formula, case, theory, remark, polar soft-mode frequency ω_SM along a [cm-1], soft-mode wavenumber along b [cm-1], frequency of the c-polarised soft phonon [cm-1], fractional soft-mode contribution to ε_ion along a, soft-mode share of the b-axis lattice permittivity, relative contribution of the soft mode to the lattice dielectric constant along c
rutile-type TiO2 with 4 Sc and 4 Ta substituted on the Ti sublattice per 8-formula-unit cell, "minimum-energy configuration among those sampled, fully optimized, P-421m symmetry, axes as in undistorted rutile, ordered a ≤ b", r2SCAN+rVV10, this method missed its lab check; undoped rutile TiO2 comes out much too soft, 186, 186, 299, 0.24, 0.24, 0.96